Computed values

Calculations on a 5-layer stack of MoSe2 in AbA BcB CaC BcB CaC stacking (sites lettered from the bottom, anions in capitals) with rev-vdW-DF2 (remark: not checked against measurements) yield a site-averaged electrostatic potential difference φ_2 − φ_1 (layers indexed bottom to top) of -43.4 mV, a site-averaged electrostatic potential difference φ_3 − φ_2 (layers indexed bottom to top) of -52.0 mV, a site-averaged electrostatic potential difference φ_4 − φ_3 (layers indexed bottom to top) of 49.8 mV and a site-averaged electrostatic potential difference φ_5 − φ_4 (layers indexed bottom to top) of -61.3 mV.